DFT results

With HSE06 hybrid DFT, we obtain for Ba4Sr2Te3S3 (Cm) an energy of mixing from Ba2SrS3 and Ba2SrTe3 in the P-3m1 structure of 61.25 meV/atom.